Computed values

Within PET-MAD-S 1.6 (machine-learned potential), ordered Si0.5Ge0.5 in #25 (+1.5% biaxial strain in the (001) plane) is found to have a lowest zone-centre optic mode frequency (negative when imaginary) of 74.06 cm^-1.